Calculated properties

| Formula | Case | Functional | Remark | Highest harmonic wavenumber of the defect's atoms, with the host held [cm-1] | Bader charge of that F [e] |
|---|---|---|---|---|---|
| amorphous InGaZnO4 with one O atom replaced by F | charge +1, as a fluoride ion, with F bonded to Ga at 1.92 Å, Zn at 2.13 Å, In at 2.49 Å | DFT-r2SCAN | a learned potential made the glass | 384 | -0.81 |